| crystal | symmetry | case | functional | remark | energy of substitution [eV] |
|---|---|---|---|---|---|
| Y2CS | P6_3/mmc | nitrogen replacing carbon, substituted fraction x = 1/8 | DFT-HSE06 | doubtful: it includes the strain energy of another functional's geometry | -2.61 |
| Sc4AgZn2In | R-3m | aluminum replacing zinc, substituted fraction x = 1/8 | DFT-r2SCAN | - | -0.14 |
| La3Al2I2 | P-1 | silicon replacing aluminum (3-fold site), substituted fraction x = 1/8 | DFT (LDA) | doubtful: it includes the strain energy of another functional's geometry | -0.78 |
| Tl4ZrS4 | C2/m | oxygen replacing sulfur (2-fold site), substituted fraction x = 1/12 | DFT (LDA) | doubtful: it includes the strain energy of another functional's geometry | -2.19 |
| Rb2NbCl6 | Fm-3m | sulfur replacing chlorine, substituted fraction x = 1/24 | DFT-PBEsol | - | 0.70 |
| ZrCuAl2 | C2/m | Ta substituting for Zr (16-fold site), 1 in 9 | SevenNet-0 (machine-learned potential) | - | 0.57 |
| Ag3Cu | P4/nmm | Zn substituting for Ag (site 3 of 3), 1 in 24 | PET-OMat-S (machine-learned potential) | - | -0.28 |
| BaMg2Au2 | I4/mmm | silver replacing gold, substituted fraction x = 1/10 | DFT-PBEsol | - | 0.94 |
| ordered Mg3In0.5Al0.5 | P4/mmm | cadmium replacing magnesium (next to 4 In and 8 Mg), substituted fraction x = 1/24 | r2SCAN+rVV10 | - | 0.03 |
| ScZrRuIr | F-43m | tungsten replacing scandium, substituted fraction x = 1/8 | PET-OMAD-S (machine-learned potential) | - | 2.76 |
| La3CoBi | R-3m | ruthenium replacing cobalt, substituted fraction x = 1/7 | DFT-r2SCAN | - | -0.60 |
| TaMoSi2C4 | P3m1 | Sc substituting for Mo, 1 in 4 | DFT-HSE06 | - | -1.54 |
| SiTe2 | C2/c | boron replacing silicon, substituted fraction x = 1/12 | DFT (LDA) | - | 1.42 |
| A15 V3Ge | Pm-3n | chromium replacing germanium, substituted fraction x = 1/8 | DFT-r2SCAN | - | 1.52 |
| Pt2Te3 | C2/m | zinc replacing platinum (next to 6 Te), substituted fraction x = 1/12 | SevenNet-l3i5 (machine-learned potential) | - | 0.81 |
| NiCu6Zn | P4/mmm | platinum replacing copper (site 1 of 2), substituted fraction x = 1/24 | BLYP | doubtful: it includes the strain energy of another functional's geometry | -0.59 |
| Hf2NbVN4 | P3m1 | oxygen replacing nitrogen (next to 3 Nb and 3 V), substituted fraction x = 1/16 | DFT-r2SCAN | - | -1.31 |
| LaRhSn5 | P4/mmm | antimony replacing tin (11-fold site), substituted fraction x = 1/20 | PET-OMat-S (machine-learned potential) | - | 0.29 |
| BaSr2AlO4F | I4/mcm | indium replacing strontium, substituted fraction x = 1/8 | OFR2 | doubtful: it includes the strain energy of another functional's geometry | 4.88 |
| Sb4O5Cl2 | P2_1/c | tellurium replacing chlorine, substituted fraction x = 1/8 | DFT-HSE06 | - | 2.78 |
| Y3Au2Al3 | P31m | cadmium replacing gold, substituted fraction x = 1/6 | DFT-r2SCAN | - | 1.44 |
| Fe5Si3 | P6_3/mcm | palladium replacing iron (15-fold site), substituted fraction x = 1/20 | optB86b-vdW | doubtful: it includes the strain energy of another functional's geometry | -0.10 |
| ScInAlN3 | P2/m | lead replacing aluminum, substituted fraction x = 1/4 | DFT-HSE06 | doubtful: it includes the strain energy of another functional's geometry | 5.36 |
| Mg6LaIn2 | P4/mmm | cadmium replacing indium, substituted fraction x = 1/8 | rMS-RPBEl | doubtful: it includes the strain energy of another functional's geometry | 0.21 |